Simulation summary

Calculations on La4S2TeSeH4 (C2/m) (+0.8% (001) biaxial strain) with mBEEF yield a total energy per atom referenced to zero strain of 0.964 meV/atom and a mean in-plane stress σ_∥ (positive = tensile) of 1.167 GPa. Calculations on Al5As4Sb (I-4) (+0.8% uniaxial strain along [001]) with GFN1-xTB (tight binding) yield a total energy per atom referenced to zero strain of 0.208 meV/atom and a σ (uniaxial, tension positive) of 0.368 GPa. Calculations on InGaPSb (Pmm2) (+3% uniaxial strain along [100], other dimensions held) with PBEsol+D3(BJ) yield a total energy per atom referenced to zero strain of 7.201 meV/atom and a σ (uniaxial, tension positive) of 2.872 GPa. With LDA, we obtain for Ag2MgGeSe4 (I-4) (+0.8% axial strain in the [100] direction) a total energy per atom referenced to zero strain of 0.157 meV/atom and a σ (uniaxial, tension positive) of 0.255 GPa. Calculations on ZnBeS2 (P3m1) (-1% axial strain in the [1-100] direction) with PBEsol yield a total energy per atom referenced to zero strain of 0.712 meV/atom and a σ (uniaxial, tension positive) of -1.160 GPa. With M06-SX, we obtain for BaSi2 (P6/mmm) ((11-20) biaxial strain, ε_∥ = -3%, ε_⊥ = 0) (remark: doubtful) a total energy per atom referenced to zero strain of 20.96 meV/atom. With PBEsol, we obtain for CuNiGe3O8 (Cm) (-1.5% biaxial strain in the (100) plane) (remark: doubtful: two programs disagree under PBEsol) a total energy per atom referenced to zero strain of 5.973 meV/atom. Calculations on Cu2SrO2 (I41/amd) (-1% axial strain in the [001] direction) with rigid-ion Morse (force field) (remark: doubtful: it relaxed to a cell whose proportions differ from the given one's by over 8%) yield a total energy per atom referenced to zero strain of 0.709 meV/atom and a σ (uniaxial, tension positive) of -1.671 GPa. With PET-OMat-S (machine-learned potential), we obtain for chalcopyrite SnCdAs2 (-1.5% (100) biaxial strain) a total energy per atom referenced to zero strain of 2.332 meV/atom and a mean in-plane stress σ_∥ (positive = tensile) of -0.915 GPa. With SevenNet-l3i5 (machine-learned potential), we obtain for V5Pd (Cmmm) (-0.75% uniaxial strain along [001]) a total energy per atom referenced to zero strain of 0.271 meV/atom and a σ (uniaxial, tension positive) of -0.859 GPa. With r2SCAN, we obtain for chalcopyrite AlCuSe2 (ε = +2.25% along [110], all other strain components zero) a total energy per atom referenced to zero strain of 3.991 meV/atom and a σ (uniaxial, tension positive) of 2.574 GPa. With PBEsol, we obtain for Ti3La4O12 (R-3) (+1.5% (0001) biaxial strain) a total energy per atom referenced to zero strain of 5.678 meV/atom and a mean in-plane stress σ_∥ (positive = tensile) of 4.963 GPa.